Compound  Space group  Case  experiment  Method  Remark  Result
InSc2  P6_3/mmc  -  -  DFT-r2SCAN  -  density of states within about 0.2 eV of the Fermi energy 1.293 states/eV per atom
In2NAs  R3m  -  -  r2SCAN+SOC  -  density of states within about 0.2 eV of the Fermi energy 0.153 states/eV per atom; mean Fermi speed 3.580 10⁵ m/s
full-Heusler Pd2LiGe  -  -1% uniaxial strain along [001]  -  DFT (LDA)  -  density of states within about 0.2 eV of the Fermi energy 0.450 states/eV per atom; mean Fermi speed 7.044 10⁵ m/s
hexagonal hafnium diboride  -  -  shear modulus = 228 GPa, Young's modulus = 500 GPa (298 K)  DFT-PBEsol  -  density of states within about 0.2 eV of the Fermi energy 0.101 states/eV per atom; GH 256.1 GPa; aggregate Young's modulus Y (VRH) 581.6 GPa; elastic tensor component C11 624.4 GPa; elastic tensor component C12 70.86 GPa; elastic tensor component C13 132.7 GPa
VTaN2  P-6m2  on the lattice of TaNbN2  -  DFT-PBEsol  doubtful  density of states within about 0.2 eV of the Fermi energy 0.086 states/eV per atom
TiRuAgGa  I-4m2  on the lattice of TiRuAgAl  -  RPBE  -  density of states within about 0.2 eV of the Fermi energy 0.655 states/eV per atom; mean Fermi speed 3.531 10⁵ m/s
B2 RuTi  Pm-3m  -  -  DFT-r2SCAN  -  density of states within about 0.2 eV of the Fermi energy 0.240 states/eV per atom; mean Fermi speed 6.701 10⁵ m/s; polarization-averaged intraband plasma energy 4.708 eV; ⟨ρλ⟩ (orientational average) 16.59 10⁻¹⁶ Ω m²
L21 AlCu2Zr  -  -  -  DFT-PBEsol  -  density of states within about 0.2 eV of the Fermi energy 0.317 states/eV per atom; mean Fermi speed 7.086 10⁵ m/s; GH 51.69 GPa; aggregate Young's modulus Y (VRH) 138.2 GPa; elastic tensor component C11 186.2 GPa; elastic tensor component C12 118.1 GPa
CuTi  P4/nmm  on the lattice of TiAu  -  PW91  -  density of states within about 0.2 eV of the Fermi energy 0.693 states/eV per atom; mean Fermi speed 3.203 10⁵ m/s
Co2HfSi2  I4/mmm  -  -  rSCAN  -  density of states within about 0.2 eV of the Fermi energy 0.442 states/eV per atom
AlCuIr  P3m1  -  -  AM05  -  density of states within about 0.2 eV of the Fermi energy 0.437 states/eV per atom; mean Fermi speed 5.527 10⁵ m/s
Hf2CP  R-3m  -  -  DFT-r2SCAN  -  density of states within about 0.2 eV of the Fermi energy 0.275 states/eV per atom; mean Fermi speed 7.427 10⁵ m/s; polarization-averaged intraband plasma energy 5.354 eV; basal-plane Drude plasma energy ħω_p 6.032 eV; c-axis Drude plasma frequency 3.637 eV; ⟨ρλ⟩ (orientational average) 13.21 10⁻¹⁶ Ω m²
C15 Zn2Hf  Fd-3m  -  -  revPBE  -  density of states within about 0.2 eV of the Fermi energy 1.144 states/eV per atom
shandite Sn2Ni3S2  -  at 7.5 GPa  -  DFT-PBE  -  density of states within about 0.2 eV of the Fermi energy 0.498 states/eV per atom
A15 Nb3Ga  Pm-3n  -  -  PBE+rVV10L  -  density of states within about 0.2 eV of the Fermi energy 1.533 states/eV per atom
gamma''-Ni3Nb  I4/mmm  -  -  DFT-PBEsol  -  density of states within about 0.2 eV of the Fermi energy 0.414 states/eV per atom; mean Fermi speed 4.066 10⁵ m/s; GH 99.63 GPa; aggregate Young's modulus Y (VRH) 261.6 GPa; elastic tensor component C11 323.0 GPa; elastic tensor component C12 202.3 GPa